DFT results

ordered Hf0.5Zr0.5C (P4/mmm)
functional: PET-MAD-S 1.6 (machine-learned potential)
volume per atom: 13 Å³/atom

C16H11IO (P1)
functional: HSE06+D3(BJ)
computed minimum vertical band gap: 2.921 eV
directionally averaged hole effective mass (harmonic mean): 2.561 m_e